DFT results

When substitutional iron on the zirconium site (FeZr) in baddeleyite (zirconia) (charge -2, spin 2, about C1 symmetry, nucleus: Zr with 7 O at 1.96 to 2.34 Å, 3.87 Å from the atom with the most spin) is calculated with r2SCAN on HSE06 geometries (remark: hardly checked against measurements for such a metal; the isotropic part lacks core polarization; in a test radical the isotropic part was over 25% off the all-electron value), the axial hyperfine parameter b of ⁹¹Zr (defined by A∥ = a + 2b) is -0.24 MHz.